Compound, Space group, Case, Theory, Remark, Result, experiment
Hf2N, Pnnm, "(001) surface, 6.4 Å film", HSE06, -, theoretical VBM–CBM gap 0.0 eV, -
FeRhCo2, I-4m2, "substitutional Ni impurity at the Rh site, sublattice concentration 1/8", r2SCAN, -, substitution energy E_sub 0.0 eV, -
KThCuS3, Cmcm, "neutral Cu-on-S antisite defect (5-fold site), vs. pure elements, 36 atoms/cell", SevenNet-0+D3(BJ) (machine-learned potential), -, E_f 4.2 eV, -
MnNiZn6, P4/mmm, "neutral Zn monovacancy (site 2 of 2), 32 atoms/cell", PBEsol, -, electronic DOS in a window of about ±0.4 eV centered on the Fermi energy 0.428 states/eV per atom; spin polarization P close to the Fermi level -12.37 %; total spin magnetic moment of the cell 11.31 μ_B; largest atomic spin magnetic moment 2.972 μ_B, -
LaMnSbO6, P312, "neutral interstitial Cu, vs. pure elements, 27 atoms/cell", r2SCAN, doubtful: it includes the strain energy of another functional's geometry, E_f 2.1 eV, -
Ag2HgGeS3Se, Cm, "substitutional In impurity at the Hg site, sublattice concentration 1/4", r2SCAN+D3(BJ), doubtful, substitution energy E_sub -0.4 eV, -
Sr2Pt3Ga4Sn, P-4m2, "substitutional Ca impurity at the Sr site, sublattice concentration 1/8", SCAN+rVV10, doubtful: it includes the strain energy of another functional's geometry, substitution energy E_sub 0.0 eV, -
NbW2Mo, Fm-3m, -, WC, -, electronic DOS in a window of about ±0.4 eV centered on the Fermi energy 0.444 states/eV per atom, -
NiCu5, P-3m1, "(10-10) face, 6.5 Å slab", r2SCAN, -, E_surf 1.9 J/m2, -
rutile VO2, P42/mnm, -, r2SCAN, -, cell length a 4.544 angstrom; unit-cell parameter c 2.837 angstrom; mass density 4.702 g/cm³; mean distance to the closest neighbouring atom 1.913 angstrom; smallest interatomic separation 1.913 angstrom, "a = 4.549 Å (tetragonal), density 4.65 g/cm³ (tetragonal, theoretical density)"
PdAu4In, C2/m, -, PBEsol, -, theoretical VBM–CBM gap 0.0 eV, -
Ti2ZrMoC4, R3m, -, r2SCAN+D3(BJ), -, electronic DOS in a window of about ±0.2 eV centered on the Fermi energy 0.251 states/eV per atom, -